Simulation summary

(11-20) PtSeTe surface (P3m1), slab thickness = 5.9 Å
functional: DFT-PBE
work function: 5.16 eV

Ta2C, (10-10) film, about 8 Å thick, with Ti for the outermost Ta
functional: DFT-PBEsol
work function: 3.26 eV

V2RhCoGe2 (Pmn21), (100) surface, 5.6 Å film
functional: DFT-PBEsol
work function: 4.60 eV

(010) TiVO4 surface (Cmmm), slab thickness = 13.1 Å
functional: DFT-r2SCAN
work function: 5.77 eV